Calculated properties

DFT (LDA) gives triclinic SnPtTe4 in P-1, no. 2 a calculated band-gap energy of 0.00 eV.

v2-sregTM gives tetragonal RuIr2Co in I-4m2, no. 119 an average DOS within approximately ±0.4 eV of the Fermi level of 1.245 states/eV per atom.

rVV10 gives tetragonal Ti2SiAsTe2 in P-4m2, no. 115 a mean atomic volume of 21.8 Å^3/atom.

PET-OMat-S (machine-learned potential) predicts that monoclinic CaAuBiSe3(0 0 1) surface in P2_1/m, no. 11 (9.5 Å slab) has a surface energy of 0.21 J m-2.